Calculated properties

- m-hafnium oxide, interstitial Ag, total magnetization (μB): 1 for q = +2, 0 for q = +1: HISS (remark: one vibration describes it poorly; such values missed their lab check) S (q = +2, from the q = +1 geometry) 94, ħΩ (charge +2, +2/+1 configuration coordinate) 14 meV, S (q = +1, from the q = +2 geometry) 87, ħΩ (charge +1, +2/+1 configuration coordinate) 16 meV, free-to-bound emission linewidth at 0 K (electron capture in charge state +2) 0.41 eV
- InGaZnO4 (IGZO) (P2/m, No. 10), pair made of a substitutional Sn impurity at the Ga site and an O-site vacancy, cation-ordered structure, O site coordinated by 1 Ga + 3 In, average distance 2.15 Å, total magnetic moment 0 μB for q = +3 and 1 μB for q = +2, metastable configuration for q = +2: DD-r²SCAN (remark: one charge is never the lowest (negative U); the pair isn't bound at some charges; one vibration describes it poorly; such values missed their lab check) S (q = +3, from the q = +2 geometry) 90, ħΩ (charge +3, +3/+2 configuration coordinate) 15 meV, ħΩ (charge +2, +3/+2 configuration coordinate) 20 meV, emission FWHM at 0 K for hole capture in charge state +2 0.43 eV
- alpha-quartz SiO2 (P3221), interstitial Fe, net spin 4 μB at charge +2 and 3 μB at charge +1: HISS (remark: one vibration describes it poorly; such values missed their lab check) S (q = +2, from the q = +1 geometry) 50, ħΩ (charge +2, +2/+1 configuration coordinate) 16 meV, S (q = +1, from the q = +2 geometry) 69, ħΩ (charge +1, +2/+1 configuration coordinate) 14 meV, free-to-bound emission linewidth at 0 K (electron capture in charge state +2) 0.52 eV, emission FWHM at 0 K for hole capture in charge state +1 0.50 eV
- sapphire (alumina), substitutional Hf impurity at the Al site, total magnetization (μB): 1 for q = 0, 0 for q = -1: HISS (remark: a lower electronic state was found; one vibration describes it poorly; such values missed their lab check) S (q = 0, from the q = -1 geometry) 53, ħΩ (charge 0, 0/-1 configuration coordinate) 45 meV, S (q = -1, from the q = 0 geometry) 39, ħΩ (charge -1, 0/-1 configuration coordinate) 49 meV, emission FWHM at 0 K for hole capture in charge state -1 0.66 eV